Simulation summary

crystal & case & method & remark & result \\
\hline
vitreous SiO₂ & reaction Si-O + HCl → Si-Cl + H-O of one molecule with one Si-O bond, in the reactant complex for cleavage of one typical Si–O bond (length 1.61 Å, Si–O–Si angle 158°, Si center bound to 4 O, departing O to 2 Si) & r²SCAN+rVV10 & a learned potential made the glass & Bader atomic charge Q of the attacked silicon centre 3.27 e; Bader charge on the leaving O atom -1.64 e; QTAIM charge of the molecule's Cl atom -0.34 e; QTAIM charge of the transferred H atom 0.34 e \\
carbon-doped oxide (SiCOH) with two CH3 for every three Si (amorphous Si₂₇C₁₈O₄₅H₅₄ model) & reaction Si-CH3 + H2S → Si-SH + CH4 of one molecule with one Si-CH3 bond, one representative 1.84 Å Si–C bond, first shell of attacked Si: 3 O + 1 C, of leaving C: 3 H + 1 Si at 111°, 111° and 111° from the bond, values for the reacted structure & r²SCAN+rVV10 & the glass is a bond-switching model & Bader atomic charge Q of the attacked silicon centre 3.14 e; QTAIM charge of the molecule's S atom -0.68 e \\
hydrogenated amorphous SiCN with 39 atomic percent hydrogen (simulated as Si₃₆N₂₂C₂₈H₅₄) & reaction Si-H + H2S → Si-SH + H2 of one molecule with one Si-H bond, at one 1.5 Å bond picked as typical, with the attacked Si bonded to 1 H, 1 N and 2 C, and the leaving H to 1 Si, before the molecule comes & r²SCAN+rVV10 & the glass is a bond-switching model & Bader atomic charge Q of the attacked silicon centre 2.77 e; Bader charge on the leaving H atom -0.67 e \\
amorphous SiBCN network in which 8% of the atoms are hydrogen (simulation cell Si₂₈B₂₄N₅₄C₈H₁₀) & reaction Si-N + NH3 → Si-NH2 + H-N of one molecule with one Si-N bond, at one 1.71 Å bond picked for a low transition state, with the attacked Si bonded to 2 N and 1 C, and the leaving N to 3 Si at angles of 112° and 114° to the bond, in the product & r²SCAN+rVV10 & the glass is a bond-switching model; the attacked bond doesn't fully break & Bader atomic charge Q of the attacked silicon centre 2.96 e; Bader charge on the leaving N atom -1.98 e; QTAIM charge of the molecule's N atom -1.67 e; QTAIM charge of the transferred H atom 0.43 e \\
silicon-rich a-SiN:H ([H] = 13 at.%, cell composition Si₅₂N₅₆H₁₆) & reaction Si-Si + H2O → Si-OH + H-Si of one molecule with one Si-Si bond, at one 2.34 Å bond picked as typical, with the attacked Si bonded to 3 N and 1 Si, and the leaving Si to 2 N and 2 Si at angles of 98°, 118° and 121° to the bond, in the product & r²SCAN+rVV10 & the glass is a bond-switching model & Bader atomic charge Q of the attacked silicon centre 3.13 e; Bader charge on the leaving Si atom 2.26 e; QTAIM charge of the molecule's O atom -1.50 e; QTAIM charge of the transferred H atom -0.70 e \\
hydrogenated amorphous SiCN with 21 atomic percent hydrogen (simulated as Si₄₆N₃₂C₂₆H₂₈) & reaction Si-C + H2O → Si-OH + H-C of one molecule with one Si-C bond, one bond picked for low TS energy, initial length 1.92 Å, attacked Si coordination: 2 N + 2 C, leaving C coordination: 1 H + 3 Si (84°, 111°, 113° to the bond), values at the TS & r²SCAN+rVV10 & the glass is a bond-switching model; other bonds change too; the highest of 2 saddles; a higher saddle may lie on the way & Bader atomic charge Q of the attacked silicon centre 3.00 e; Bader charge on the leaving C atom -1.99 e; QTAIM charge of the molecule's O atom -1.49 e; QTAIM charge of the transferred H atom 0.63 e \\
vitreous ZrSiO₄ & reaction Si-O + H2O → Si-OH + H-O of one molecule with one Si-O bond, at one 1.64 Å bond picked for a low transition state, with the attacked Si bonded to 4 O, and the leaving O to 1 Si and 2 Zr at angles of 100° and 137° to the bond, with the molecule beside it, before it reacts & r²SCAN+rVV10 & a learned potential made the glass; other bonds change too & Bader atomic charge Q of the attacked silicon centre 3.21 e; Bader charge on the leaving O atom -1.50 e; QTAIM charge of the molecule's O atom -1.34 e; QTAIM charge of the transferred H atom 0.67 e \\
hydrogenated amorphous silicon carbide (a-SiC:H, 42 at.% H, Si₄₀C₄₄H₆₀ cell) & reaction Si-H + H2O → Si-OH + H2 of one molecule with one Si-H bond, at one 1.49 Å bond picked for a low product, with the attacked Si bonded to 1 H and 3 C, and the leaving H to 1 Si, with the molecule beside it, before it reacts & r²SCAN+rVV10 & the glass is a bond-switching model & Bader atomic charge Q of the attacked silicon centre 2.74 e; Bader charge on the leaving H atom -0.67 e; QTAIM charge of the molecule's O atom -1.25 e; QTAIM charge of the transferred H atom 0.60 e \\
organosilica glass (SiCOH) with equimolar CH3 and Si (model composition Si₂₂C₂₂O₃₃H₆₆) & reaction Si-CH3 + HF → Si-F + CH4 of one molecule with one Si-CH3 bond, single typical site prior to adsorption: bond length 1.84 Å, Si to be attacked with 3 O and 1 C neighbors, departing C with 3 H and 1 Si neighbors at 109°, 111° and 113° to the bond & r²SCAN+rVV10 & the glass is a bond-switching model & Bader atomic charge Q of the attacked silicon centre 3.15 e; Bader charge on the leaving C atom -0.74 e \\
amorphous CaMgSi2O6 & reaction Si-O + H2O → Si-OH + H-O of one molecule with one Si-O bond, at one 1.91 Å bond picked for a low product, with the attacked Si bonded to 5 O, and the leaving O to 2 Si and 1 Mg at angles of 93° and 138° to the bond, in the product & r²SCAN+rVV10 & a learned potential made the glass; other bonds change too & Bader atomic charge Q of the attacked silicon centre 3.25 e; Bader charge on the leaving O atom -1.55 e; QTAIM charge of the molecule's O atom -1.46 e; QTAIM charge of the transferred H atom 0.66 e \\
phosphosilicate glass with one P to eight Si (modelled as Si32P4O74) & reaction Si-O + HF → Si-F + H-O of one molecule with one Si-O bond, at one 1.63 Å bond picked for a low transition state, with the attacked Si bonded to 4 O, and the leaving O to 2 Si at an angle of 127° to the bond, before the molecule comes & r²SCAN+rVV10 & the glass is a bond-switching model & Bader atomic charge Q of the attacked silicon centre 3.27 e; Bader charge on the leaving O atom -1.62 e \\
amorphous fluorinated silicon oxide (SiOF) with 7 at.% fluorine (simulation cell Si₃₆F₈O₆₈) & reaction Si-O + HF → Si-F + H-O of one molecule with one Si-O bond, prior to exposure to the molecule, single site chosen for low TS energy: bond length 1.63 Å, attacked Si bound to 4 O, leaving O bound to 2 Si at 132° to the bond & r²SCAN+rVV10 & the glass is a bond-switching model & Bader atomic charge Q of the attacked silicon centre 3.28 e; Bader charge on the leaving O atom -1.62 e \\
SiN:H (amorphous, H content 20 at.%, model Si₄₄N₆₂H₂₆) & reaction Si-H + H2S → Si-SH + H2 of one molecule with one Si-H bond, at one 1.48 Å bond picked for a low product, with the attacked Si bonded to 1 H and 3 N, and the leaving H to 1 Si, at the transition state & r²SCAN+rVV10 & the glass is a bond-switching model & Bader atomic charge Q of the attacked silicon centre 2.91 e; Bader charge on the leaving H atom -0.58 e; QTAIM charge of the molecule's S atom -0.33 e; QTAIM charge of the transferred H atom 0.22 e \\
organosilicate glass (SiCOH) with CH2 as a quarter of its bridges (modelled as Si32C16O48H32) & reaction Si-O + H2 → Si-H + H-O of one molecule with one Si-O bond, at one 1.63 Å bond picked as typical, with the attacked Si bonded to 4 O, and the leaving O to 2 Si at an angle of 128° to the bond, in the product & r²SCAN+rVV10 & the glass is a bond-switching model & Bader atomic charge Q of the attacked silicon centre 3.13 e; Bader charge on the leaving O atom -1.48 e; partial charge (Bader) on the attacking H of the molecule -0.67 e; QTAIM charge of the transferred H atom 0.65 e \\
a-SiOC (9 at.% C, H-free, Si₄₂C₁₀O₆₄ supercell) & reaction Si-C + H2O → Si-OH + H-C of one molecule with one Si-C bond, at one 1.87 Å bond picked as typical, with the attacked Si bonded to 2 O and 2 C, and the leaving C to 4 Si at angles of 101°, 105° and 127° to the bond, in the product & r²SCAN+rVV10 & the glass is a bond-switching model & Bader atomic charge Q of the attacked silicon centre 3.10 e; Bader charge on the leaving C atom -2.11 e; QTAIM charge of the molecule's O atom -1.50 e; QTAIM charge of the transferred H atom 0.01 e \\
vitreous Si₄O₅N₂ & reaction Si-O + NH3 → Si-NH2 + H-O of one molecule with one Si-O bond, at one 1.65 Å bond picked for a low transition state, with the attacked Si bonded to 2 O and 2 N, and the leaving O to 2 Si at an angle of 91° to the bond, before the molecule comes & r²SCAN+rVV10 & a learned potential made the glass & Bader atomic charge Q of the attacked silicon centre 3.13 e; Bader charge on the leaving O atom -1.62 e \\
amorphous SiOCN with 11% H (modelled as Si40O40N18C10H14) & reaction Si-N + NH3 → Si-NH2 + H-N of one molecule with one Si-N bond, at one 1.77 Å bond picked as typical, with the attacked Si bonded to 1 O, 2 N and 1 C, and the leaving N to 3 Si at angles of 107° and 122° to the bond, with the molecule beside it, before it reacts & r²SCAN+rVV10 & the glass is a bond-switching model; other bonds change too & Bader atomic charge Q of the attacked silicon centre 3.03 e; Bader charge on the leaving N atom -2.29 e; QTAIM charge of the molecule's N atom -1.46 e; QTAIM charge of the transferred H atom 0.51 e \\
vitreous Si₂N₂O & reaction Si-N + H2 → Si-H + H-N of one molecule with one Si-N bond, at one 1.73 Å bond picked as typical, with the attacked Si bonded to 1 O and 3 N, and the leaving N to 3 Si at angles of 86° and 119° to the bond, in the product & r²SCAN+rVV10 & a learned potential made the glass; the attacked bond doesn't fully break & Bader atomic charge Q of the attacked silicon centre 3.05 e; Bader charge on the leaving N atom -2.03 e; partial charge (Bader) on the attacking H of the molecule -0.70 e; QTAIM charge of the transferred H atom 0.45 e \\
x = 1.5 composition of a-SiOₓ modeled by Si₄₄O₆₆ & reaction Si-O + H2O → Si-OH + H-O of one molecule with one Si-O bond, product structure from scission of a representative 1.64 Å bond in a 124° Si–O–Si bridge, target Si originally bound to 4 O, departing O to 2 Si & r²SCAN+rVV10 & the glass is a bond-switching model & Bader atomic charge Q of the attacked silicon centre 3.25 e; Bader charge on the leaving O atom -1.47 e; QTAIM charge of the molecule's O atom -1.50 e; QTAIM charge of the transferred H atom 0.66 e \\
H₁₂Si₁₀₈ model of a-Si:H with 10% H & reaction Si-H + HF → Si-F + H2 of one molecule with one Si-H bond, at one 1.5 Å bond picked for a low product, with the attacked Si bonded to 1 H and 3 Si, and the leaving H to 1 Si, in the product & r²SCAN+rVV10 & a learned potential made the glass & Bader atomic charge Q of the attacked silicon centre 0.84 e; QTAIM charge of the molecule's F atom -0.89 e \\
amorphous SiO2 with one OH group to six Si (modelled as Si36O75H6) & reaction Si-OH + H2 → Si-H + H2O of one molecule with one Si-OH bond, at one 1.62 Å bond picked as typical, with the attacked Si bonded to 4 O, and the leaving O to 1 H and 1 Si at an angle of 124° to the bond, in the product & r²SCAN+rVV10 & the glass is a bond-switching model & Bader atomic charge Q of the attacked silicon centre 3.12 e; partial charge (Bader) on the attacking H of the molecule -0.66 e \\
BPSG (Si₂₈B₆P₄O₇₅ model, Si:B:P = 14:3:2) & reaction Si-O + HF → Si-F + H-O of one molecule with one Si-O bond, prior to exposure to the molecule, single site chosen for low TS energy: bond length 1.6 Å, attacked Si bound to 4 O, leaving O bound to 2 Si at 138° to the bond & r²SCAN+rVV10 & the glass is a bond-switching model & Bader atomic charge Q of the attacked silicon centre 3.26 e; Bader charge on the leaving O atom -1.63 e \\